Computed values

Compound	Space group	Case	Functional	DOS within ~0.4 eV of EF [states/eV per atom]	Electron spin polarization in an energy window around EF [%]	Largest atomic spin magnetic moment [μB]
orthorhombic Fe2Pd3	Cmcm, No. 63	parallel (FM) spin order	DFT (r2SCAN)	0.767	-65.56	3.249